Simulation summary

Q: What does HISS give for an Ag atom occupying a Fe lattice site (Ag_Fe) (site 1 of 3) in MnFe6Co7 [P2/m] (8.33% Ag-doped)?
A: The density of states within about 0.4 eV of the Fermi level is 0.269 states/eV per atom, the spin polarisation near the Fermi level is -25.83 %, the net spin moment of the cell is 66.39 μB and the largest spin moment on one atom is 3.841 μB.

Task: estimate the GGA-PBEsol result for Cu2Al2SeTe3 [Cm] (remark: doubtful: the gap is so narrow that the bands may be inverted).
Answer: electron effective mass 0.10 electron masses

Task: estimate the GGA-PBEsol result for Hf3Ru2Ir [P4/mmm].
Answer: density of states within about 0.2 eV of the Fermi level 0.502 states/eV per atom

Task: estimate the GGA-PBEsol result for a neutral Al monovacancy (V_Al) in MnIr3Al2 [P4/mmm] (cell size N_atoms = 24).
Answer: density of states within about 0.4 eV of the Fermi level 0.545 states/eV per atom, spin polarisation near the Fermi level -1.57 %, net spin moment of the cell 0.454 μB and largest spin moment on one atom 3.214 μB

Q: What does GGA-PBEsol give for Ag substituting for Ni (11-fold site) in Ni5Si2 [P2/m] (1 in 20)?
A: The density of states within about 0.4 eV of the Fermi level is 0.563 states/eV per atom.

Q: What does r2SCAN+D3(BJ)-ATM give for Ta substituting for Zr in Hf2ZrRhAu2Al3 [Amm2] (1 in 4)?
A: The density of states within about 0.4 eV of the Fermi level is 0.445 states/eV per atom.

Task: estimate the HSEsol result for YAlCO(11-20) [R-3m] (8.6 Å thick film).
Answer: calculated smallest direct gap 1.603 eV

Task: estimate the GGA-PBEsol result for NiCuTe [P4/nmm].
Answer: volume 15.5 Å³ per atom

Task: estimate the r²SCAN result for an Ag atom occupying a W lattice site (Ag_W) in tetragonal tungsten(VI) oxide [P4/ncc] (1-in-8 replacement).
Answer: calculated gap between filled and empty levels 0.000 eV

Q: What does r²SCAN give for Bi substituting for Cd (site 2 of 2) in BeCd3O4 [Pmn21] (1 in 12)?
A: The substitution energy is 1.15 eV.

Q: What does HSE give for MoMn2B4(100) [Immm] (7.5 Å thick film)?
A: The calculated band gap is 0.00 eV.

Task: estimate the r²SCAN result for an O atom occupying a N lattice site (O_N) (next to 4 Hf and 2 Zr) in Hf2ZrTiN4 [P4/mmm] (1-in-16 replacement).
Answer: lattice constant a 4.487 Å, lattice constant c 4.484 Å, mean distance from the doped site to its 6 nearest neighbours 2.309 Å and change in volume per atom 0.044 %

Task: estimate the GGA-PBEsol result for SrPuO4(11-20) [R-3m] (7.8 Å thick film).
Answer: largest spin moment on one atom 2.397 μB

Q: What does r²SCAN give for FeCo2Ni5 [Cmmm]?
A: The magnetic moment is 1.27 μB per atom.

Q: What does PET-OMat-S (machine-learned potential) give for Nd2Fe2O3Se2 [I4/mmm]?
A: The volume is 17.6 Å³ per atom.

Q: What does HSE give for Zr4CoPt [I422] (remark: doubtful: it includes the strain energy of another functional's geometry)?
A: The formation energy is -0.42 eV per atom.

Q: What does GGA-PBEsol give for As substituting for N (site 1 of 4) in Ga2Al5N7 [Imm2] (14.3% As)?
A: The calculated gap between filled and empty levels is 0.000 eV.

Task: estimate the r²SCAN result for Mg2Zn3Se3Te2 [Cm].
Answer: calculated widest gap near the Fermi level 1.973 eV and calculated gap between filled and empty levels 1.973 eV

Q: What does MACE-MPA-0 (machine-learned potential) give for BiSb6As [R3m]?
A: The transverse speed of sound in a polycrystal is 1.377 km/s and the elastic Debye temperature is 145.0 K.

Q: What does optPBE-vdW give for a neutral W monovacancy (V_W) (next to 7 Nb and 1 W) in Nb13W3 [Amm2] (cell size N_atoms = 32)?
A: The density of states within about 0.4 eV of the Fermi level is 1.168 states/eV per atom.

Task: estimate the MS-PBEl result for the (001) surface of V4CuTe8 [F-43m] (16.1 Å film).
Answer: magnetic moment 0.50 μB per atom

Task: estimate the HSE result for Zn5Se2Te3(100) [Imm2] (6.3 Å thick film).
Answer: ionization energy 5.96 eV

Task: estimate the r2SCAN+D3(BJ)-ATM result for neutral interstitial N (N_i) in Ca2PtAu [Fm-3m] (cell size N_atoms = 32).
Answer: density of states within about 0.4 eV of the Fermi level 0.396 states/eV per atom

Q: What does r2SCAN+SOC give for Ba4Bi2S [C2/m] (remark: doubtful)?
A: The hole mass (harmonic mean over directions) is 0.356 m_e.

Q: What does r2SCAN+rVV10 give for a neutral Al monovacancy (V_Al) (next to 2 Al and 3 Ni) in Y3NiAl3 [P-1] (cell size N_atoms = 28)?
A: The density of states within about 0.4 eV of the Fermi level is 0.764 states/eV per atom.

Task: estimate the GGA-PBEsol result for scandium niobate [C2/c].
Answer: electron effective mass 1.40 electron masses

Q: What does GGA-PBEsol give for Al3B2As5(11-20) [R3m] (3.7 Å thick film)?
A: The calculated smallest direct gap is 1.125 eV.

Task: estimate the GGA-PBEsol result for a vanadium atom occupying a W lattice site in Nb3WMo4 [P4/mmm] (1-in-4 replacement).
Answer: substitution energy -0.01 eV

Task: estimate the HSE result for the (10-10) surface of Sr2Cu3Al6 [P-62m] (6.7 Å film) (remark: doubtful).
Answer: density of states within about 0.2 eV of the Fermi level 0.271 states/eV per atom

Q: What does r²SCAN give for Au substituting for Ag (8-fold site) in Ag2CuAsO4 [P1] (1 in 10)?
A: The substitution energy is 1.17 eV.

Q: What does r²SCAN give for CaZrFe4Si4 [P4/mmm] (remark: doubtful: it relaxed to a cell whose proportions differ from the given one's by over 8%)?
A: The density of states within about 0.4 eV of the Fermi level is 0.454 states/eV per atom, the spin polarisation near the Fermi level is -8.38 % and the largest spin moment on one atom is 2.568 μB.

Task: estimate the r²SCAN result for the (11-20) surface of Hg2Zn3Se2Te3 [R3m] (4.3 Å film).
Answer: ionization energy 5.62 eV